{"compound": "4H-SiC", "space_group": "P63mc", "system": "Cr on C's site, 4H polytype, quasi-cubic (k) C site, charge +1, 3 unpaired electrons, Cr relaxed off the site, like an interstitial beside a vacancy", "method": "r2SCAN + T-matrix", "remark": "not checked against measurements; the defect's scattering is probably a little low; a charged defect's resonance can depend on the cell's size; leaves out scattering by the defect's spin or reorientation", "first (lowest) phonon-scattering resonance frequency, from phase shifts, whether sharp or broad [THz]": 4.5}